We ran r2SCAN on Ca2MgPd2 (Immm, orthorhombic) (r2SCAN-relaxed structure, a < b < c) and found that its product of bulk resistivity and electron mean free path for current along a, with constant mean free path is 12.8 ×10⁻¹⁶ Ω m², its b-axis ρ₀λ figure of merit in the constant-mean-free-path approximation is 13.8 ×10⁻¹⁶ Ω m², its ρ₀λ product along c (constant mean free path approximation) is 17.3 ×10⁻¹⁶ Ω m² and its ρλ product (constant mean free path, from the direction-averaged conductivity) is 14.4 ×10⁻¹⁶ Ω m².
We ran LAK on Hf2Ga3 (Fdd2, orthorhombic) (relaxed using the r2SCAN functional, c the shortest axis and b the longest) and found that its product of bulk resistivity and electron mean free path for current along a, with constant mean free path is 21.9 ×10⁻¹⁶ Ω m², its b-axis ρ₀λ figure of merit in the constant-mean-free-path approximation is 24.4 ×10⁻¹⁶ Ω m², its ρ₀λ product along c (constant mean free path approximation) is 13.3 ×10⁻¹⁶ Ω m² and its ρλ product (constant mean free path, from the direction-averaged conductivity) is 18.5 ×10⁻¹⁶ Ω m².
We ran r²SCAN + spin-orbit coupling on BaOs2P2 (I4/mmm, tetragonal) (r2SCAN-optimized geometry) and found that its product of bulk resistivity and electron mean free path for current along a, with constant mean free path is 17.7 ×10⁻¹⁶ Ω m², its ρ₀λ product along c (constant mean free path approximation) is 56.8 ×10⁻¹⁶ Ω m² and its ρλ product (constant mean free path, from the direction-averaged conductivity) is 22.9 ×10⁻¹⁶ Ω m².
We ran r2SCAN on BaGa4 (I4/mmm, tetragonal) (r2SCAN-optimized geometry) and found that its product of bulk resistivity and electron mean free path for current along a, with constant mean free path is 17.2 ×10⁻¹⁶ Ω m², its ρ₀λ product along c (constant mean free path approximation) is 33.1 ×10⁻¹⁶ Ω m² and its ρλ product (constant mean free path, from the direction-averaged conductivity) is 20.5 ×10⁻¹⁶ Ω m².